compound, symmetry, method, result
Pu₃LaK₄O₁₂, "C2/m, monoclinic", r²SCAN+U, minimum plutonium–oxygen bond distance d_min 1.94 Å; minimum lanthanum–oxygen bond distance d_min 2.35 Å; minimum potassium–oxygen bond distance d_min 2.86 Å
Cu₄LaBa₂O₈, "Cmmm, orthorhombic", r2SCAN meta-GGA, minimum copper–oxygen bond distance d_min 1.81 Å; minimum lanthanum–oxygen bond distance d_min 2.52 Å; minimum barium–oxygen bond distance d_min 2.78 Å